PtAuPb2 (space group R-3m) / SCAN+rVV10 / E_f -0.1 eV/atom
Fe2NiPtGe8 (space group Immm) / SevenNet-l3i5 (machine-learned potential) / E_f -0.1 eV/atom
PtPdAgGa (space group P4mm) / vdW-DF2 / V/N 17 Å3/atom
Lu3Sc3Al2N (space group Fmm2) / HSE06 / V/N 21 Å3/atom
CdMnS2 (space group Cm) / PBEsol / V/N 22 Å3/atom
OsRuFe2P4 (space group Pm) / optB86b-vdW / magnetic moment per atom 0.0 μ_B/atom
CrAl3 (space group I4/mmm), ε_[001] = +2%, uniaxial / r2SCAN (remark: not the ground state) / theoretical band gap E_g 0.0 eV
HfWO5 (space group C2/m), ε_[001] = -0.5%, uniaxial / r2SCAN (remark: doubtful) / orientationally averaged effective hole mass (harmonic average) 2.228 m0